We ran r2SCAN shifted to the HSE06 gap on F8 Si1 Sr2 (space group C2/m) and found that its direct-transition absorption onset at α = 1 × 10⁴ cm⁻¹ is 9.19 eV, its computed offset of the absorption onset above the band gap is 0.26 eV, its direct-transition absorption onset at α = 10 × 10⁴ cm⁻¹ is 10.88 eV, its α<sub>dir</sub>(589 nm) is 0.00 per μm and its ideal solar cell efficiency for a 0.5 μm thick absorber with direct absorption only is 0.0 %.